r2SCAN predicts that a pair made of substitutional Ge on the Y site and substitutional N on the O site in cubic yttrium sesquioxide has a lowest energy found relative to the nearest pair (charge 0, 4.0 Å apart) of 1.11 eV, a lowest energy found relative to the nearest pair (charge 0, 4.22 Å apart) of 1.03 eV, a lowest energy found relative to the nearest pair (charge 0, 4.47 Å apart) of 1.08 eV, a lowest energy found relative to the nearest pair (charge 0, 4.49 Å apart) of 1.08 eV, a lowest energy found relative to the nearest pair (charge 0, 4.5 Å apart) of 1.10 eV and a lowest energy found relative to the nearest pair (charge 0, 4.51 Å apart) of 1.06 eV.
r2SCAN predicts that tetragonal Al4Ir5Mn(100) surface (P4/mmm, no. 123) (outermost layer MnAl4, subsurface 5 Ir) has a work function of 3.9 eV.
r2SCAN gives tetragonal LaBa3B24(001) surface (P4/mmm, no. 123) (outermost layer a half layer of Ba, subsurface B, 4 B, B, Ba, B, 4 B, B and Ba) a work function of 2.4 eV.
r2SCAN+rVV10 with HSE06 band edges gives substitutional O on the Br site in trigonal YCaLiBr6 (P-31c, no. 163) (optimal growth conditions for forming the defect) a formation energy with Fermi level at valence band top (charge +1) of 2.59 eV, a formation energy with Fermi level at valence band top (charge 0) of 2.85 eV and a formation energy with Fermi level at valence band top (charge -1) of 4.17 eV.
r2SCAN+rVV10 with HSE06 band edges gives substitutional vanadium on the Hg site in tetragonal BeHgTe2 (I-42d, no. 122) (remark: further charges may be stable) a zero phonon line (electron capture at charge +1) of 1.35 eV, a relaxation energy (electron capture at charge +1) of 0.27 eV, a mean phonon energy (electron capture at charge +1) of 24 meV, a lower bound on the Huang Rhys factor (electron capture at charge +1) of 11.5, a classical barrier to nonradiative capture (electron capture at charge +1) of 1.06 eV and an emission peak if radiative (electron capture at charge +1) of 1.08 eV.
r2SCAN predicts that orthorhombic GaPtY(001) surface (Pnma, no. 62) (outermost layer Y, subsurface Pt) has a tensile surface stress averaged over directions of 1.8 N/m.
r2SCAN predicts that monoclinic TiCu2Te3(20-1) surface (C2/m, no. 12) (outermost layer Te, subsurface Te and Ti) has a surface energy of 0.1 J/m².
r2SCAN with HSE06 band edges gives substitutional Zr on the Tb site in monoclinic TbTaO4 (terbium orthotantalate) (C2/c, no. 15) a unpaired electrons outside 4f shells (charge +1) of 0.00, a unpaired electrons outside 4f shells (charge 0) of 1 and a unpaired electrons outside 4f shells (charge -1) of 0.00.
r2SCAN gives tetragonal Pt2SmSi2(101) surface (P4/nmm, no. 129) (outermost layer PtSi, subsurface PtSi and PtSi and, on the other side, outermost layer 2 Sm, subsurface PtSi) a mean surface energy of 1.53 J/m² and a mean tensile surface stress averaged over directions of 1.3 N/m.
r2SCAN predicts that a neutral Al vacancy in Gd3AlC (Pm-3m) (Al-rich) has a formation energy of 2.5 eV.
r2SCAN predicts that a random substitutional alloy of CdxMg1−xSiAs2 (x = 0.25) (I-42d, no. 122) has a mixing energy of -0.6 meV/atom, an interaction parameter of -0.012 eV per shared site, a density of 3.96 g/cm³ and a volume above Vegard's law of 0.0 %.
r2SCAN gives a pair made of substitutional N on the O site and an O-site vacancy in monoclinic InGaZnO4 (indium gallium zinc oxide) (P2/m, no. 10) (ordered alloy structure) (remark: N_O–v_O(+6) may not be converged) a metastable transition level above valence band (+6/+5) of -0.35 eV.